With r²SCAN, we obtain for a Zn atom (bonded to 4 O; 2.84 Å from the defect) at an O vacancy holding two H (charge 0; as two H on metals; the missing O was bonded to 1 In, 1 Ga and 1 Zn; nearest metals Zn at 2.1 Å, In at 2.1 Å, Zn at 2.7 Å, Ga at 3.0 Å and Ga at 3.1 Å) in InGaZnO4 quenched into the amorphous state at 3 K ps⁻¹ (remark: not checked against measurements; a learned potential made the glass; with the core hole its sign may differ) an initial-state Zn 1s binding-energy shift (relative to its element's mean in the defect-free film) of -0.03 eV and an initial-state Zn 1s binding-energy shift (relative to the same atom without the defect) of -0.18 eV. Calculations on a Zn atom (neighbours O at 1.91, 1.94, 1.96 and 1.98 Å; nearest metal Zn at 2.91 Å; 2.41 Å from the defect) at interstitial H (charge +1; as a hydroxyl; nearest metals Zn at 2.4 Å, Zn at 2.4 Å, Zn at 2.5 Å, Zn at 2.9 Å and Zn at 2.9 Å) in amorphous In-Zn mixed oxide with a molar In-to-Zn ratio of 1:3 with r²SCAN (remark: not checked against measurements; a learned potential made the glass; without the cell's charged background, about 0.2 eV higher per unit of positive charge; with the core hole its sign may differ) yield an initial-state Zn 1s binding-energy shift (relative to its element's mean in the defect-free film) of 0.10 eV and an initial-state Zn 1s binding-energy shift (relative to the same atom without the defect) of 0.42 eV. Calculations on a Zn atom (bonded to 4 O; 3.13 Å from the defect) at interstitial H (charge +1; as a hydroxyl; nearest metals Zn at 2.2 Å, Zn at 2.4 Å, Zn at 2.5 Å, Ga at 2.5 Å and In at 2.7 Å) in amorphous phase of In-Ga-Zn-O with 1:1:2 cation stoichiometry with r²SCAN (remark: not checked against measurements; a learned potential made the glass; without the cell's charged background, about 0.2 eV higher per unit of positive charge; with the core hole its sign may differ) yield an initial-state Zn 1s binding-energy shift (relative to its element's mean in the defect-free film) of 0.61 eV and an initial-state Zn 1s binding-energy shift (relative to the same atom without the defect) of -0.03 eV. Calculations on a Zn atom (bonded to 3 O; to 4 O without the defect; 2.35 Å from the defect) at an O vacancy holding one H (charge +1; as H on metal; the missing O was bonded to 1 Ga and 2 Zn; nearest metals Ga at 1.8 Å, Zn at 1.9 Å, Zn at 2.3 Å, Zn at 2.6 Å and Ga at 3.3 Å) in amorphous phase of In-Ga-Zn-O with 1:3:6 cation stoichiometry with r²SCAN (remark: not checked against measurements; a learned potential made the glass; without the cell's charged background, about 0.2 eV higher per unit of positive charge; with the core hole its sign may differ) yield an initial-state Zn 1s binding-energy shift (relative to its element's mean in the defect-free film) of 1.08 eV and an initial-state Zn 1s binding-energy shift (relative to the same atom without the defect) of 1.17 eV. Calculations on a Zn atom (bonded to 4 O; 3.24 Å from the defect) at interstitial H (charge -1; as H on metal; nearest metals Ga at 1.6 Å, Zn at 2.1 Å, In at 3.1 Å, Zn at 3.2 Å and In at 3.3 Å) in amorphous phase of In-Ga-Zn-O with 3:1:2 cation stoichiometry with r²SCAN (remark: not checked against measurements; a learned potential made the glass; usually not the lowest form at this charge; includes a lasting rearrangement of the glass; without the cell's charged background, about 0.2 eV higher per unit of positive charge; with the core hole its sign may differ) yield an initial-state Zn 1s binding-energy shift (relative to its element's mean in the defect-free film) of -0.31 eV and an initial-state Zn 1s binding-energy shift (relative to the same atom without the defect) of -0.23 eV. Calculations on a Zn atom (bonded to 3 O; to 4 O without the defect; 1.49 Å from the defect) at an O vacancy (charge 0; the missing O was bonded to 1 In, 1 Ga and 2 Zn; nearest metals Zn at 1.5 Å, Ga at 1.7 Å, In at 1.9 Å, Zn at 2.6 Å and Zn at 3.6 Å) in amorphous In-Ga-Zn oxide (In:Ga:Zn = 2:1:2) with r²SCAN (remark: not checked against measurements; a learned potential made the glass; with the core hole its sign may differ) yield an initial-state Zn 1s binding-energy shift (relative to its element's mean in the defect-free film) of 0.91 eV and an initial-state Zn 1s binding-energy shift (relative to the same atom without the defect) of 1.11 eV. Calculations on a Zn atom (bonded to 4 O; 3.24 Å from the defect) at an O vacancy (charge +2; the missing O was bonded to 2 In and 2 Zn; nearest metals Zn at 2.3 Å, In at 2.5 Å, In at 2.7 Å, Zn at 3.1 Å and Zn at 3.2 Å) in amorphous In-Zn mixed oxide with a molar In-to-Zn ratio of 1:1 with r²SCAN (remark: not checked against measurements; a learned potential made the glass; without the cell's charged background, about 0.2 eV higher per unit of positive charge; with the core hole its sign may differ) yield an initial-state Zn 1s binding-energy shift (relative to its element's mean in the defect-free film) of 0.03 eV and an initial-state Zn 1s binding-energy shift (relative to the same atom without the defect) of -0.08 eV. Calculations on a Zn atom (bonded to 4 O; 3.56 Å from the defect) at interstitial H (charge -1; as H on metal; nearest metals In at 1.8 Å, Zn at 1.9 Å, In at 2.7 Å, Zn at 2.8 Å and Zn at 3.6 Å) in amorphous phase of In-Ga-Zn-O with 5:1:3 cation stoichiometry with r²SCAN (remark: not checked against measurements; a learned potential made the glass; usually not the lowest form at this charge; without the cell's charged background, about 0.2 eV higher per unit of positive charge; with the core hole its sign may differ) yield an initial-state Zn 1s binding-energy shift (relative to its element's mean in the defect-free film) of -0.35 eV and an initial-state Zn 1s binding-energy shift (relative to the same atom without the defect) of -0.20 eV.